tetragonal Bi2InSr in P4/mmm, No. 123 / r²SCAN+rVV10 / bulk elastic modulus 43 GPa
Ga2SiO5 in Pnnm / r²SCAN / bulk elastic modulus 144 GPa
Ba4BiSbO in I4mm / r²SCAN+rVV10 / bulk elastic modulus 35 GPa
hexagonal CdNiLa in P-62m, No. 189 / r²SCAN / bulk elastic modulus 72 GPa
orthorhombic FeSiB in Cmcm, No. 63 / r²SCAN / bulk elastic modulus 165 GPa
cubic Co6Y12Ge in Im-3, No. 204 / r²SCAN / bulk elastic modulus 56 GPa
triclinic Li6Cu9P8O32 in P-1, No. 2 / r²SCAN+U / bulk elastic modulus 74 GPa
tetragonal LaB4 in P4/mbm, No. 127 / r²SCAN / bulk elastic modulus 173 GPa